Ce0.25Ca0.75Rh2 (space group No. 227), random substitutional alloy
functional: r2SCAN
mean nearest neighbour distances (Ca–Ca): 3.22 Å
mean nearest neighbour distances (Ca–Ce): 3.29 Å
mean nearest neighbour distances (Ca–Rh): 3.12 Å
mean nearest neighbour distances (Ce–Ce): 3.35 Å
mean nearest neighbour distances (Ce–Rh): 3.09 Å

potassium tritelluride (K2Te3) (space group No. 62), Te vacancy, direct coordinates 0.24 0.25 0.79, Wyckoff symbol 4c
functional: r²SCAN+rVV10 with HSE06 band edges
remark: further charges may be stable
zero phonon line (hole capture at charge -2): 0.96 eV
relaxation energy (hole capture at charge -2): 0.35 eV
mean phonon energy (hole capture at charge -2): 9 meV
lower bound on the Huang Rhys factor (hole capture at charge -2): 37.6
classical barrier to nonradiative capture (hole capture at charge -2): 0.26 eV
emission peak if radiative (hole capture at charge -2): 0.61 eV

8H-zinc sulfide, Zn-site Fe, 2b position, fractional coordinates 1/3, 2/3, 0.12
functional: r²SCAN with HSE06 band edges
unpaired electrons (charge +1): 5
unpaired electrons (charge 0): 4
unpaired electrons (charge -1): 3

Heusler Co2MnSi (space group No. 225), dilute Ga dopant
functional: r2SCAN
remark: it replaces Si
heat of solution at saturation: -0.05 eV
change of volume: 1.8 Å³ per solute atom